Calculated properties

InB3N4 (space group Imm2), at 3 GPa | LDA | density of states within about 0.2 eV of the Fermi level: 0.061 states/eV per atom
Mo1 P1 Zr1 (space group P-62m, no. 189) | optB88-vdW | density of states at the Fermi level: 0.434 states/eV per atom
Ca1 Si1 Sr1 (space group Pnma, no. 62), -1% biaxial strain in the (001) plane | PBEsol | theoretical band gap: 0.28 eV
InGaAlSb3 (space group P3m1) | MACE-MPA-0 (machine-learned potential) | formation energy: -0.14 eV per atom
δ-WN, +1.2% uniaxial strain along [1-100] | PBE | lowest optical phonon at the zone centre (negative if imaginary): 444.2 cm⁻¹
SiSn (space group P3m1) | GFN1-xTB (tight binding) | elastic constant C44: 16.99 GPa | Poisson's ratio (Hill average): 0.331 | Vickers hardness (empirical estimate): 2.941 GPa | longitudinal speed of sound in a polycrystal: 4.149 km/s | transverse speed of sound in a polycrystal: 2.086 km/s | elastic Debye temperature: 231.5 K
Pd8In3Sb (space group P-6m2) | PBE | density of states within about 0.4 eV of the Fermi level: 0.430 states/eV per atom
ordered Ge0.75Si0.25O2 (space group Immm, no. 71), -1.2% uniaxial strain along [100] | LDA | mean electron effective mass: 0.32 electron masses
β-ThSi2 | r2SCAN | theoretical band gap: 0.00 eV [experiment: band gap = 0 eV (β, a metal, no gap)]
PbSi5 (space group P3m1) | PBE | density of states within about 0.2 eV of the Fermi level: 0.150 states/eV per atom | shear modulus (Hill average): 37.65 GPa | Young's modulus (Hill average): 94.92 GPa | elastic constant C11: 117.0 GPa | elastic constant C12: 43.44 GPa | elastic constant C13: 34.40 GPa
Al6 Co2 Rh1 Ru3 (space group Cmmm, no. 65), +1.6% biaxial strain in the (001) plane | r²SCAN+rVV10 | theoretical band gap: 0.00 eV
W3MoRu2 (space group Amm2), at 16 GPa | LDA (VWN) | density of states within about 0.2 eV of the Fermi level: 0.792 states/eV per atom